According to HISS, an N dangling bond (backed by three Ga) with S in place of the N near the interface of Al2O3 on Al0.25Ga0.75N(0001) (1.2 Å inside Al<sub>0.25</sub>Ga<sub>0.75</sub>N from interface 2, Al<sub>2</sub>O<sub>3</sub>/Al<sub>0.25</sub>Ga<sub>0.75</sub>N on the (000-1) N face) (remark: one site in one model; not checked against measurements) has a passivation reaction energy (negative if exothermic) exchanging atoms with orthorhombic S8 and N2 molecules (Fermi level at mid-gap of Al0.25Ga0.75N) of -2.02 eV.

According to DFT (r2SCAN), an N dangling bond (backed by two Si) with S in place of the N near the interface of Si4O5N2 on Si(001) (4.5 Å into the amorphous Si4O5N2 from interface 2) (remark: one site in one model; not checked against measurements) has a passivation reaction energy (negative if exothermic) exchanging atoms with orthorhombic S8 and N2 molecules (Fermi level at mid-gap of Si) of -0.88 eV.

According to HISS, an N dangling bond (backed by three Ga) with S in place of the N near the interface of Al2SiO5 on GaN(0001) (1.2 Å inside GaN from interface 2, Al<sub>2</sub>SiO<sub>5</sub>/GaN on the (000-1) N face) (remark: one site in one model; not checked against measurements) has a passivation reaction energy (negative if exothermic) exchanging atoms with orthorhombic S8 and N2 molecules (Fermi level at mid-gap of GaN) of -1.88 eV.